Simulation summary

crystal & symmetry & system & functional & result \\
\hline
β-calcium chromite & - & - & r²SCAN+U & Ca a-axis RMS displacement at 298 K 0.066 Å; u$_{rms}$(Ca) along b at 298 K 0.061 Å; root mean square atomic displacement (Ca, ∥ c, 298 K) 0.069 Å; Cr a-axis RMS displacement at 298 K 0.053 Å; u$_{rms}$(Cr) along b at 298 K 0.052 Å; root mean square atomic displacement (Cr, ∥ c, 298 K) 0.052 Å \\
orthorhombic AlLaBaO$_4$ & P2$_1$2$_1$2$_1$, #19 & electrons & HSE06 + spin-orbit coupling & maximum S²σ/τ at room temperature 8.0 ×10¹⁰ W/(m K² s); maximum S²σ/τ at 600 K 19 ×10¹⁰ W/(m K² s); maximum S²σ/τ at 900 K 28 ×10¹⁰ W/(m K² s) \\